Task: estimate the r2SCAN+rVV10 result for Cu₃Sn (100) on top of titanium dioxide (101) (P4₂/mnm).
Answer: d_min (film–substrate) 2.01 Å and dipole-induced potential shift at the interface 0.0666 eV

Task: estimate the r2SCAN+rVV10 result for AlInP₂ (112) [zincblende (110)] on top of manganese titanate (011̄2).
Answer: work of separation (WoS) 1.01 J/m^2, d_min (film–substrate) 1.74 Å and dipole-induced potential shift at the interface 1.17 eV

Task: estimate the r2SCAN+rVV10 with HSE06 band edges result for a nickel diantimonide (010)/4H silicon carbide (112̄0) Schottky contact (remark: this method failed a lab check: a barrier's change between two metals on one substrate).
Answer: electron Schottky barrier 1.67 eV and hole Schottky barrier 1.47 eV

Task: estimate the DFT (r2SCAN) result for MnNi₃Ge₂ (101̄4) (space group P6₃/mmc, hexagonal).
Answer: work function 4.61 eV

Task: estimate the r2SCAN+rVV10 with HSE06 band edges result for copper gallium sulfide (101) with a cubic cesium lead bromide (110) overlayer.
Answer: valence band offset (CsPbBr₃ relative to CuGaS₂) -0.0499 eV and conduction band offset (CsPbBr₃ relative to CuGaS₂) -1.21 eV

Q: What does r2SCAN+rVV10 give for Fm-3m Au(111) on R-3c InF3(11-20), fit 3 (remark: this method failed a lab check: work of separation)?
A: The work of separation (WoS) is 0.548 J/m^2.

Q: What does r2SCAN+rVV10 give for ditantalum nitride (101̄0) on top of barium sulfide (100)?
A: The d_min (film–substrate) is 2.50 Å and the dipole-induced potential shift at the interface is 2.25 eV.

Task: estimate the r2SCAN+rVV10 result for copper (111) on top of BaB₂Se₆ (001).
Answer: d_min (film–substrate) 2.37 Å and dipole-induced potential shift at the interface 0.404 eV

Task: estimate the r2SCAN+rVV10 result for copper monotelluride (001) on top of copper (111), lattice match 4.
Answer: work of separation (WoS) 1.07 J/m^2, d_min (film–substrate) 2.57 Å and work function of CuTe minus that of Cu -0.251 eV

Q: What does r2SCAN+rVV10 give for HfIr₃ (100) on top of chromium monoboride (010)?
A: The work of separation (WoS) is 5.58 J/m^2, the d_min (film–substrate) is 2.01 Å and the work function of HfIr₃ minus that of CrB is 0.112 eV.

Q: What does r2SCAN+rVV10 give for iridium monosilicide (010) on top of Ba₄Ta₂O₉ (0001) (remark: this method failed a lab check: work of separation)?
A: The work of separation (WoS) is 0.318 J/m^2.

Task: estimate the r2SCAN+rVV10 result for nickel ditelluride (0001) on top of rhombohedral indium monoselenide (0001) (remark: this method failed a lab check: work of separation).
Answer: work of separation (WoS) 0.324 J/m^2

Q: What does DFT (r2SCAN) give for ZrGe on Si(110)?
A: The interface energy per unit area is -0.193 J/m^2.

Task: estimate the r2SCAN+rVV10 with HSE06 band edges result for barium triselenide (100) with a hexagonal zinc sulfide (101̄0) [4H polytype] overlayer.
Answer: valence band offset (ZnS relative to BaSe₃) -0.754 eV and conduction band offset (ZnS relative to BaSe₃) 0.830 eV

Q: What does r2SCAN+rVV10 with HSE06 band edges give for barium fluoride (110) with a gallium phosphide (110) overlayer, lattice match 3?
A: The valence band offset (GaP relative to BaF₂) is 4.80 eV and the conduction band offset (GaP relative to BaF₂) is -1.82 eV.

Task: estimate the r2SCAN+rVV10 with HSE06 band edges result for zinc selenide (100) with a copper scandium oxide (112̄0) overlayer.
Answer: valence band offset (CuScO₂ relative to ZnSe) -0.401 eV and conduction band offset (CuScO₂ relative to ZnSe) 0.909 eV